Computed values

Au2BrCs6I3 (#5) was studied in WC (remark: doubtful: it includes the strain energy of another functional's geometry), where its ΔE_mix vs. Immm Cs3AuI2 and Immm Cs3AuBr2 equals 2.082 meV per atom.